Calculated properties

Compound & Symmetry & Theory & Formation energy [eV per atom] \\
\hline
Hf3Sc & P6_3/mmc, no. 194 & MACE-MPA-0 (machine-learned potential) & 0.00 \\